{"formula": "atomic carbon on the aluminum/cobalt-terminated CoAl(110) surface precovered with nitrogen at 4.4 atoms/nm²", "case": "in-plane cell area 0.91 nm²", "xc": "rev-vdW-DF2", "remark": "the program warned about an electronic state", "shortest C–Co bond length between adsorbate and surface [Å]": 1.74, "shortest C–Al bond length between adsorbate and surface [Å]": 2.22}